TASK on r2SCAN geometries gives heavily sulfur-doped SiGe (F-43m, 1.5×10²¹ dopant atoms/cm³ on 6.25% of the germanium sites) (ordered alloy, periodic array of neutral dopants, at the undoped r2SCAN lattice, no spin-orbit coupling) (remark: not checked against measurements; its carriers are neither clearly free nor bound; the conduction band edge is ill-defined) a shift on doping of the lowest level into which the conduction band edge splits of -0.415 eV, a spectral weight of the lowest level into which the conduction band edge splits of 58 %, a shift on doping of the second-lowest level into which the conduction band edge splits of 0.240 eV and a spectral weight of the second-lowest level into which the conduction band edge splits of 36 %.